Calculated properties

Crystal; Space group; Case; Theory; Remark; Result
carbon; #227; substitutional cadmium atom, charge 0, spin 1, about C3v symmetry, nucleus: C with 3 C at 1.49 Å and 1 Cd at 1.89 Å, 3.15 Å from the atom with the most spin; HSE; -; "principal ¹³C hyperfine value (smallest in size) -3.58 MHz; principal ¹³C hyperfine value (middle in size) -3.58 MHz; principal ¹³C hyperfine value (largest in size) -5.74 MHz; core-polarization part of the isotropic ¹³C hyperfine coupling 0.29 MHz"
CoCl2(tetrahydrofuran) → CoCl2 + tetrahydrofuran, isolated molecules; -; thf: tetrahydrofuran; ωB97M-V//ωB97X-D3(BJ); not checked against measurements; bond dissociation energy at 0 K 1.00 eV
boron nitride; #186; wurtzite, (0001)[1-100] shear, all other stress components relaxed; r²SCAN; past the first instability in r2SCAN; "volume change (at 28% shear strain) 1.6 %; volume change (at 31.5% shear strain) 2.3 %; volume change (at 32.4% shear strain) 2.5 %"
4H-silicon carbide; #186; complex formed by a fluorine-for-carbon substitution and a magnesium-for-silicon substitution, 4H polytype, charge 0, spin 1/2, on the hexagonal site of C and the quasi-cubic site of Si, about C1 symmetry, nucleus: Si with 3 C at 1.85 to 1.86 Å, with the most spin; HSE; "this charge is never the stable one; the isotropic part lacks core polarization"; "principal ²⁹Si hyperfine value (smallest in size) -253 MHz; principal ²⁹Si hyperfine value (middle in size) -254 MHz; principal ²⁹Si hyperfine value (largest in size) -437 MHz"
tungsten diselenide; -; recoiling W atom, 2H phase, one run with a 17.2 eV PKA bonded to 6 Se atoms, 150-atom cell at 0 K, r2SCAN+rVV10 lattice constants, PKA launched ~3° off [0001] and 48° from the vector to a bonded neighbour, aimed 0.2 Å wide of the Se atom 4.9 Å in front; PBEsol on r2SCAN geometries; "not checked against measurements; run without spin, though a magnetic state lies lower"; energy stored in the relaxed damage 7.94 eV
reaction Al(CH3)(Cp)* → Al(Cp)* + CH3* on Al/Cu-terminated θ-CuAl2(101); -; -; RPBE//rev-vdW-DF2; this method puts whole depositions too far uphill; reaction energy (each species adsorbed separately) -0.43 eV
interstitial H in amorphous Sn-Zn oxide (Sn:Zn = 1:1); -; 155-atom sample no. 5; HSE06 (relaxed in HSE06); "a learned potential made the glass; the activation energy is too high, to judge by measurements on In-Ga-Zn oxides"; long-range migration barrier from the deepest site (charge +1) 1.24 eV
cleavage of the Si–O bond by aqueous OH⁻ in the SiF3-OSiH3 cluster model of SiO2; -; 1 M etchant, 6 more waters treated explicitly, associative channel; ωB97M-V/SMD//B3LYP-D4; "this method missed its lab check; the change with temperature is unreliable"; "Gibbs energy barrier at 80 °C (largest rise from the reactants or any minimum reached first) 54.2 kJ/mol; log10 of the Eyring rate per bond in s⁻¹ (80 °C, 1 mol/L of etchant) 4.8"
rhodium silicide; #62; antimony-for-silicon substitution; optB86b-vdW on r2SCAN geometries; not checked against measurements; solution energy (against bulk Sb and bulk Si) 1.37 eV
ZnInGaO4; R3m; Re on In's site, ordered model, charge +1, 3 unpaired electrons, no free-carrier scattering, 1e20 defects/cm³, averaged over directions; r2SCAN + T-matrix and Boltzmann transport; "this method missed its lab check on dopants that give free carriers; leaves out scattering by the defect's spin or reorientation; the real, disordered material conducts heat much less well"; lattice thermal conductivity at 300 K (with only the defect's mass change) 22.1 W/(m K)
hafnium silicate; #141; cobalt-for-hafnium substitution, charge -2, spin 3/2, about Cs symmetry, nucleus: O with 1 Si at 1.60 Å and 1 Hf at 2.03 Å, 2.33 Å from the atom with the most spin, mean of 2 alike; HSE; -; net p spin on the atom (in its PAW sphere) 0.017 electrons
Er-doped polar orthorhombic HfO2 (Pca2₁) with Er on 6.25% of cation sites and charge-compensating vacancies on 1.56% of O sites; -; lattice-matched to the polar phase's (111) plane under -2% biaxial strain, own minimum-energy orientation, cation disorder from a single Hf30Er2O63 SQS; r2SCAN+rVV10; -; "effective coordination number of Er 6.3; mean bond length of Er 2.228 Å; effective coordination number of Hf 6.7; mean bond length of Hf 2.115 Å; effective coordination number of O 3.4; mean bond length of O 2.119 Å"
Cl/Ir(100) with 0.9 Cl atoms nm⁻² adsorbed on the originally clean surface; -; removal of one surface atom as Ir(g), 1.18 nm^2 surface supercell; RPBE//r2SCAN+rVV10; "not checked against measurements; an upper bound"; removal energy (at the easiest site found, with any ligands taken from the surface) 6.83 eV
lone Cr adatom at a square-microfaceted A step on Cu(111); -; -; transition-state theory on RPBE with r2SCAN+rVV10's prefactor; the same calculation in r2SCAN+rVV10 missed its lab check on barriers; "rate per path of hopping along the step's foot (25 °C) 1.2e+09 s⁻¹; rate per path of hopping along the step's foot (100 °C) 5.9e+09 s⁻¹; rate per path of hopping along the step's foot (250 °C) 3.5e+10 s⁻¹; rate per path of hopping along the step's foot (400 °C) 9.5e+10 s⁻¹"
a free-standing (001) film of 6 cation layers cut from monoclinic (P21/c) ZrO2; -; 2×1 cell, bare, doped with 2 La for Zr and 1 O vacancy per 54 Å² cell, dopants in the outermost cation layer; LDA on r2SCAN+rVV10 geometries; "not checked against measurements; includes a lasting rearrangement of the host"; "solution energy (taking up hexagonal La2O3 and giving off monoclinic ZrO2) -0.797 eV per La; change on doping in the vacuum-level step (face near the dopants minus far face) -2.00 eV"
interstitial H near the interface of HfSiO4 on Si(001); -; 3.7 Å into the Si from interface 1, the upper (001) face of Si against HfSiO4, bonded to 2 Si at charge +1, bonded to 1 Si at charge -1; HISS; "one site in one model; its depth differs with its charge; the same calculation in HSE06 missed its lab check"; transition level above valence band of Si (+1/-1) 0.59 eV
H loss from cyclo[CH(SiH)CHCHCHCH]* to the surface, giving cyclo[CH(Si)CHCHCHCH]* + H*, on Si/Ti-terminated Ti5Si3(0001); -; -; harmonic transition-state theory on optB88-vdW//rev-vdW-DF2; "the same calculation in rev-vdW-DF2 missed its lab check on barriers; the program warned about an electronic state; the barrier may be too low, as DFT didn't follow the whole path; the barrier may be far too high, as the path may not begin at the reactant's lowest pose"; "log10 of the forward rate constant in s⁻¹ (200 °C) 6.6; log10 of the forward rate constant in s⁻¹ (300 °C) 7.8; log10 of the forward rate constant in s⁻¹ (400 °C) 8.6; log10 of the backward rate constant in s⁻¹ (300 °C, per site at unit coverages) -0.1"
surface dissociation step RuCl3* + * → RuCl2* + Cl* on Al/Ru-terminated RuAl(110); -; -; RPBE//rev-vdW-DF2; this method puts whole depositions too far uphill; reaction energy (each species adsorbed separately) -0.59 eV
clean β-Si3N4(10-10) surface; -; "surface N atom (bonded to 2 Si, and to W of the adsorbate; level with the adsorbate-free surface's top heavy atom; one of 2 alike) beside reacted WF6 (split into F4W (on N) and 2 × F (on Si)), 0.76 nm⁻² coverage"; r2SCAN on r2SCAN+rVV10 geometries; "other products may be lower; less sure, as electrons probably drifted into a level that the hole pulls down"; Bader charge of N (with the core hole, counting its charge) -1.57 e
the reaction (CH3)2NNH2* → CH3N(CH2)NH2* + H* on Ru(0001) precovered with 9.8 O per nm²; -; 1.02 nm² cell; optB88-vdW//rev-vdW-DF2; the same calculation in rev-vdW-DF2 missed its lab check on clean surfaces' barriers; "activation barrier from the adsorbed reactant 1.17 eV; energy of the transition state less that on the clean surface, both relative to the gas 0.24 eV"
non-crystalline In–Ga–Zn oxide with [In]:[Ga]:[Zn] = 1:1:4; -; "O atom (bonded to 1 In and 3 Zn; 3.44 Å from the defect) at an O vacancy (charge 0; the missing O was bonded to 4 Zn; nearest metals Zn at 1.6 Å, Zn at 1.9 Å, Zn at 1.9 Å, Zn at 3.0 Å and In at 3.6 Å)"; HSE06 on r2SCAN geometries; "such values missed their lab check; a learned potential made the glass; the sign means little, as η is near 1"; quadrupole coupling C_Q of ¹⁷O 2.77 MHz
2H-molybdenum ditelluride; -; lanthanum-for-molybdenum substitution; HSE; not checked against measurements; highest stable charge 0.00 e
SiH2CH3 on silicon-terminated tetragonal MoSi2(112) with a pre-existing N(CH3)2 coverage of 4.0 per nm²; -; cell cross-section 1.24 nm^2; rev-vdW-DF2; -; "net Bader charge on the adsorbate -0.02 e; work function change on adsorption 0.03 eV; highest harmonic wavenumber of the adsorbate 3041 cm-1"
F at the Σ17 (530)[001] symmetric tilt grain boundary in bcc W; -; one solute atom per 0.88 nm²; RPBE; "only its sign in r2SCAN was checked against measurements; a lower, rearranged form isn't counted"; Rice-Wang change in the work of separation per solute atom (negative if embrittling) (solute at its most stable site on either fracture surface) -4.17 eV
CH2CHCH2* dissociation to CH2CCH2* + H* over Si-precovered, Si-terminated NiSi2(111) (2.6 adatoms/nm²); -; cell cross-section 1.15 nm^2; r2SCAN+rVV10//rev-vdW-DF2; "not checked against measurements; the surface itself rearranges"; reaction energy (each species adsorbed separately) -0.16 eV
Si(110) surface with each topmost Si atom bonded to one H atom; -; "etch step (*Si)(*SiH)Si(OH)2 + H2O(g) + NH3(g) → (*Si)Si(OH)3 + *SiH2 + NH3(g) (H2O breaking the Si-Si chain bond, with NH3 as the proton's relay; once the site has reacted with 1 H2O), supercell cross-section 1.25 nm²"; HSE06-D3(BJ)//r2SCAN+rVV10; "r2SCAN+rVV10 missed its lab check on barriers; a higher saddle may lie on the way; other bonds change too; the saddle covers only a later part of the step; the saddle covers only part of the step"; reverse barrier (from an intermediate) 1.61 eV
reaction Mo((CH3)3CN)2(N(CH3)2)2* → Mo((CH3)3CN)2(N(CH3)2)* + N(CH3)2* on Si-terminated Mo5Si3(110); -; -; harmonic transition-state theory on RPBE//rev-vdW-DF2; "the barrier may be far too high, as the top wasn't joined to the reactant; no saddle, as the path falls straight to the products; the reactant is unbound in this method, so this means little"; "log10 of the forward rate constant in s⁻¹ (200 °C) 4.0; log10 of the forward rate constant in s⁻¹ (300 °C) 5.4; log10 of the forward rate constant in s⁻¹ (400 °C) 6.4"
quartz-type germanium dioxide; -; complex formed by a fluorine-for-oxygen substitution and a germanium vacancy defect, charge 0, spin 1/2, about C1 symmetry, nucleus: O with 1 O at 1.45 Å and 1 Ge at 1.81 Å, part of the defect, 2.86 Å from the atom with the most spin; r2SCAN on HSE06 geometries; -; "quadrupole coupling eQVzz/h of ¹⁷O -18.0 MHz; net spin on the atom (in its Voronoi cell) 0.030 electrons"
zinc-blende SiGe; -; complex formed by interstitial hydrogen and interstitial oxygen, atomically ordered alloy, net magnetization 0 μB/cell (q = +1), 1 μB/cell (q = 0), metastable structure at q = +1; HSE; "one charge is never the lowest (negative U); such barriers missed their lab check, and real ones can be far lower"; "classical capture barrier from the configuration-coordinate curves (hole capture at charge 0) 0.00 eV; Marcus capture barrier (hole capture at charge 0) 0.00 eV"
freestanding GaN thin film with (0001) orientation and 6 cation layers derived from the wurtzite structure (P63mc); -; 2×2 slab model with a 35 Å² cross section, Cl⁻/H⁺ added to the positive/negative side, 1 per side; r2SCAN+rVV10; "not checked against measurements; without spin, though a triplet is lower in r2SCAN+rVV10; it may have no barrier to the lower form; only metastable"; "spacing between cation layers 1 and 2 (counted from the polarization's positive face) 2.572 Å; spacing between cation layers 2 and 3 (counted from the polarization's positive face) 2.585 Å; spacing between cation layers 3 and 4 (counted from the polarization's positive face) 2.579 Å; spacing between cation layers 4 and 5 (counted from the polarization's positive face) 2.582 Å; spacing between cation layers 5 and 6 (counted from the polarization's positive face) 2.595 Å"
a-SiO2 functionalized with OH at 4.1 groups/nm²; -; "Si atom (in C3H9OSi; bonded to H, O and C, and to O of the surface) of the adsorbed product of the step O-H* + SiHMe(OEt)2 → O-SiHMe(OEt)* + EtOH, 0.69 nm⁻² coverage"; r2SCAN on r2SCAN+rVV10 geometries; "one small patch, and a learned potential made the glass; the surface is metastable, as it has a lower form; the product may have lower forms"; "Bader charge of Si (ground state) 2.96 e; Bader charge of Si (with the core hole, counting its charge) 2.58 e; adsorbate's gain of Bader electrons with the core hole (which overstates the charge transfer) 0.22"
amorphous HfO2 with 6.7 OH per nm², then modified (OH replaced by Cl: 3.3 per nm²); -; recoil ejection of Hf from the surface, kick along the outward normal to the Hf atom, which has 5 Hf-O and 2 Hf-Cl bonds to the surface and lies 3.39 Å below the highest atom, 1.19 nm² cell at 0 K; r²SCAN; "not checked against measurements; a learned potential made the glass"; frozen-atom removal energy (to take neutral Hf far away with every atom frozen) 24.22 eV